First-principles data

r2SCAN+rVV10 run on Hf(10-10)/hexagonal GaN(10-10) finished: smallest cross-interface atomic separation = 2.01 angstrom, interface dipole Δ = -0.406 eV
r2SCAN+rVV10 run on P-3m1 BaMg2Bi2(0001) on P63/mmc MoS2(0001) finished: ideal work of separation (W_sep) = 0.456 J m-2, smallest cross-interface atomic separation = 2.74 angstrom, interface dipole Δ = -0.489 eV
r2SCAN+rVV10 run on Fm-3m NdN(100) on I4mm BaSrTi2O6(110) [perovskite (100)] finished: ideal work of separation (W_sep) = 1.41 J m-2, smallest cross-interface atomic separation = 1.90 angstrom, interface dipole Δ = -1.87 eV
r2SCAN+rVV10 run on P63/mmc SrAgP(0001) on Fd-3m Si(111), fit 2 finished: smallest cross-interface atomic separation = 2.27 angstrom